Calculated properties

NiSi (Pnma), MnP-type structure, axes b < a < c, in biaxial tension in (100), equal strains in the plane, free along its normal by r2SCAN -> distance between the Ni-Ni neighbours that the load stretches most (at 6.7% biaxial strain) 3.032 Å, distance between the Ni-Ni neighbours that the load stretches most (at 7% biaxial strain) 3.061 Å, distance between the Ni-Ni neighbours that the load stretches most (at 7.2% biaxial strain) 3.087 Å, distance between the Ni-Ni neighbours that the load stretches most (at 7.5% biaxial strain) 3.144 Å, distance between the Ni-Ni neighbours that the load stretches most (at 8% biaxial strain) 3.206 Å
nickel monoaluminide (Pm-3m, cubic), constant hydrostatic P = 8 GPa, tension ∥ [100], other σij relaxed, σ and ε referenced to the state under P alone by r2SCAN (remark: past the first instability in r2SCAN) -> distance between the Ni-Ni neighbours that the load stretches most (at 40% tensile strain) 3.950 Å, distance between the Ni-Ni neighbours that the load stretches most (at 42.5% tensile strain) 4.021 Å, distance between the Ni-Ni neighbours that the load stretches most (at 45% tensile strain) 4.091 Å, distance between the Ni-Ni neighbours that the load stretches most (at 47.5% tensile strain) 4.162 Å, distance between the Ni-Ni neighbours that the load stretches most (at 50% tensile strain) 4.232 Å, distance between the Ni-Ni neighbours that the load stretches most (at 52.5% tensile strain) 4.303 Å